compound  space group  case  method  remark  highest zone-center phonon frequency [cm⁻¹]
trigonal As2 Ca1 Mn2  P-3m1  +1% (0001) biaxial strain  r²SCAN  not the ground state; without LO-TO splitting  210
orthorhombic Ag1 Cu1  Pmmn  -  EAM (force field)  without LO-TO splitting  202